Calculated properties

C2 Ge1 Si1 Sn4 [No. 6]; PBEsol (remark: doubtful: the cell and its end members may not have kept one structure); energy of mixing from Ge5SiC2 and Sn5SiC2 in the Pm structure: -22.31 meV/atom